First-principles data

## LaY2Fe intermetallic in Pnma, No. 62
DFT-r2SCAN results
V_zz at the La nucleus: 19.5 ×10²¹ V/m²
η_Q(La): 0.30
magnitude of C_Q(La): 97.0 MHz
highest nuclear quadrupole resonance frequency of lanthanum: 20.6 MHz
V_zz at the Y nucleus: -5.32 ×10²¹ V/m²
η_Q(Y): 0.41

## UN in R-3m
DFT-r2SCAN results
real part of the relative permittivity at 633 nm: 6.6
imaginary part of the dielectric function at 633 nm: 21

## vanadyl molybdate in Cm, No. 8
r2SCAN+U results
electron effective mass along the b axis: 1.1 mₑ
electron effective mass along c: 4.2 mₑ
conduction-band effective mass along the bc-plane normal: 21 mₑ

## scandium rhodium telluride Sc6RhTe2 in P-62m, No. 189
DFT-r2SCAN results
theoretical density: 5.26 g/cc

## LaY6Al2 in C2/m
DFT-r2SCAN results
elastic constant C11: 73.9 GPa
elastic constant C12: 29.0 GPa
elastic constant C13: 24.0 GPa
elastic constant C22: 81.8 GPa
elastic constant C23: 36.7 GPa
elastic constant C33: 73.8 GPa

## MgV2O2F6 in P1, No. 1
r2SCAN+U results
electron density-of-states effective mass: 7.3 mₑ
CB effective density of states at 300 K: 5e+20 per cm³
separation between the lowest conduction band and the next one of the same spin: 0.63 eV
energy distance to the bottom of the conduction band of opposite spin: 0.83 eV
density of states effective mass of holes: 19 mₑ
effective density of states for holes at T = 300 K: 2.1e+21 per cm³

## Ni2Rh3Pt8 intermetallic in P-1, No. 2
DFT-r2SCAN results
density of states at the Fermi energy: 1.22 per eV per atom

## Cs4K2CuSi2O8 in P4_2/mnm, No. 136
r2SCAN+U results
magnetic moment per atom: 0.06 μB per atom

## TiCoCu intermetallic in Cmcm, No. 63
DFT-r2SCAN results
nearest-neighbour bond length d(Ti–Co): 2.51 angstrom
nearest-neighbour spacing d(Cu–Cu): 2.52 angstrom

## LaPdSn in Pnma
DFT-r2SCAN results
magnitude of C_Q(Pd): 86.8 MHz
highest nuclear quadrupole resonance frequency of palladium: 25.2 MHz
V_zz at the Sn nucleus: 8.74 ×10²¹ V/m²
η_Q(Sn): 0.13

## palladium iridium telluride Pd3IrTe8 in C2/m, No. 12
r2SCAN+rVV10 results
intraband plasma frequency: 3.56 eV
r.m.s. Fermi speed: 6.25 ×10⁵ m/s
resistivity–mean free path product (ρλ): 27.0 ×10⁻¹⁶ Ω m²
smallest intraband plasma frequency: 2.94 eV
plasma frequency along the direction where it is highest: 4.02 eV
figure of merit ρλ along the optimal transport axis: 22.7 ×10⁻¹⁶ Ω m²

## Hf2V3Cr intermetallic in R-3m, No. 166
DFT-r2SCAN results
intraband plasma frequency: 3.11 eV
r.m.s. Fermi speed: 2.08 ×10⁵ m/s
resistivity–mean free path product (ρλ): 12.1 ×10⁻¹⁶ Ω m²
smallest intraband plasma frequency: 3.03 eV
plasma frequency along the direction where it is highest: 3.14 eV
figure of merit ρλ along the optimal transport axis: 12.0 ×10⁻¹⁶ Ω m²

## ZnMoN2 in P63/mmc
DFT-r2SCAN results
splitting of the top two valence bands: 0.93 eV

## MgTi2Mo intermetallic in P4/mmm, No. 123
DFT-r2SCAN results
intraband plasma frequency: 3.44 eV
r.m.s. Fermi speed: 3.10 ×10⁵ m/s
resistivity–mean free path product (ρλ): 13.9 ×10⁻¹⁶ Ω m²
smallest intraband plasma frequency: 3.07 eV
plasma frequency along the direction where it is highest: 3.61 eV
figure of merit ρλ along the optimal transport axis: 12.6 ×10⁻¹⁶ Ω m²

## thallium indium sulfide TlIn5S8 in Cm, No. 8
DFT-HSE06 results
calculated direct band gap: 2.62 eV
calculated E_g (with SOC): 2.56 eV
calculated minimum direct band gap with spin-orbit coupling: 2.61 eV

## cesium protactinium chloride CsPaCl5 in C2/c, No. 15
r2SCAN+rVV10 results
absolute local spin moment on Pa including SOC: 0.84 Bohr magnetons